Computed values

## tetragonal CdZnO₂ (110) surface (P4/mmm), 4.5 Å film
DFT (PBEsol) results
surface energy σ: 0.57 J/m^2

## trigonal SrAlGeH (112̄0) surface (P3m1), 8.5 Å film
PET-OMAD-S (machine-learned potential) results
surface energy σ: 0.95 J/m^2

## KMnFeAs2 (Cmme), (110) surface, 4.9 Å film
DFT (LDA) results
remark: doubtful: it includes the strain energy of another functional's geometry
surface energy σ: 1.25 J/m^2

## altaite (PbTe), (001) surface, 16.4 Å film
PET-MAD-S 1.6 (machine-learned potential) results
surface energy σ: 0.24 J/m^2

## tetragonal LiBGeO₄ (100) surface (I4̄), 11.4 Å film
DFT (PBE) results
surface energy σ: 1.42 J/m^2

## orthorhombic BaGe₅ (110) surface (Imma), 6.3 Å film
DFT (PBEsol) results
surface energy σ: 0.66 J/m^2

## hexagonal TaP (112̄0) surface (P6̄m2), 16.4 Å film
MACE-MPA-0 (machine-learned potential) results
surface energy σ: 2.01 J/m^2

## monoclinic GeCSi₆ (010) surface (Cm), 7.4 Å film
PET-OMat-S (machine-learned potential) results
surface energy σ: 1.27 J/m^2

## hexagonal ZrWC₂ (112̄0) surface (P6̄m2), 9.1 Å film
WC results
remark: doubtful: it includes the strain energy of another functional's geometry
surface energy σ: 2.82 J/m^2

## C11b FeAl₂ (100) surface, 8.9 Å film
r2SCAN+rVV10 results
remark: doubtful: it includes the strain energy of another functional's geometry
surface energy σ: 3.07 J/m^2

## Ga2AlSb3 (P3m1), (11-20) surface, 8.8 Å film
PET-MAD-S 1.6 (machine-learned potential) results
surface energy σ: 0.60 J/m^2

## NiCuSb2 (P-3m1), (11-20) surface, 8.1 Å film
DFT (r2SCAN) results
surface energy σ: 0.83 J/m^2

## orthorhombic TiNiGe (100) surface (Pnma), 6.2 Å film
PET-MAD-S 1.6 (machine-learned potential) results
surface energy σ: 2.33 J/m^2

## orthorhombic TaVP₂ (100) surface (Imm2), 4.9 Å film
DFT (PBE) results
surface energy σ: 2.69 J/m^2

## HfTaC2 (P4/mmm), (110) surface, 4.5 Å film
DFT (LDA) results
surface energy σ: 2.31 J/m^2

## orthorhombic HfSnO₄ (100) surface (Cmmm), 13.6 Å film
DFT (PBEsol) results
surface energy σ: 1.02 J/m^2

## hexagonal WSi₂ (0001) surface, 4.4 Å film
DFT (PBE) results
surface energy σ: 2.06 J/m^2

## CaC2-I (I4/mmm), (110) surface, 13.5 Å film
DFT (r2SCAN) results
surface energy σ: 0.46 J/m^2

## hexagonal HfN (101̄0) surface (P6₃/mmc), 10.8 Å film
DFT (PBEsol) results
surface energy σ: 2.42 J/m^2

## tetragonal CeNi₂SiGe (100) surface (I4mm), 8.2 Å film
PET-OMat-S (machine-learned potential) results
surface energy σ: 1.39 J/m^2

## orthorhombic FeCo₄ (001) surface (Immm), 12.6 Å film
DFT (PBE) results
surface energy σ: 2.42 J/m^2

## zinc-blende AlP (F-43m), (110) surface, 11.7 Å film
PET-MAD-S 1.6 (machine-learned potential) results
surface energy σ: 0.98 J/m^2

## tetragonal Y₂Sc₃N₅ (110) surface (I4/mmm), 4.7 Å film
PET-OMat-S (machine-learned potential) results
surface energy σ: 0.94 J/m^2

## Ta4WC5 (I4/m), (100) surface, 3.5 Å film
PET-OMAD-S (machine-learned potential) results
surface energy σ: 2.51 J/m^2

## KCl (110) surface, 20.3 Å film
SevenNet-0 (machine-learned potential) results
surface energy σ: 0.28 J/m^2
lab value: KCl (Fm-3m): surface energy = 0.11 J/m² (298 K)

## W (110) surface, 6.8 Å film
SevenNet-l3i5 (machine-learned potential) results
surface energy σ: 3.26 J/m^2
lab value: W (Im-3m): mean surface energy = 2.8 J/m² (crystal-vapor)

## rhombohedral Rb₂O (112̄0) surface (R3̄m), 10.7 Å film
DFT (r2SCAN) results
remark: doubtful: it includes the strain energy of another functional's geometry
surface energy σ: 0.30 J/m^2

## alpha-PbO2-type SnO2 (Pbcn), (001) surface, 13.1 Å film
rigid-ion Morse (force field) results
surface energy σ: 2.03 J/m^2

## rhombohedral Hf₂CN (112̄0) surface (R3̄m), 8.0 Å film
DFT (PBE) results
remark: doubtful: it includes the strain energy of another functional's geometry
surface energy σ: 3.29 J/m^2

## MgTa2O6 (P42/mnm), (001) surface, 4.6 Å film
PET-OMat-S+D3(BJ) (machine-learned potential) results
surface energy σ: 2.82 J/m^2

## tetragonal Nb₃B₂ (100) surface (P4/mbm), 9.3 Å film
r2SCAN+rVV10 results
remark: doubtful: it includes the strain energy of another functional's geometry
surface energy σ: 3.50 J/m^2

## orthorhombic NiGe (Pnma), (100) surface, 5.4 Å film
DFT (r2SCAN) results
remark: doubtful: it includes the strain energy of another functional's geometry
surface energy σ: 1.75 J/m^2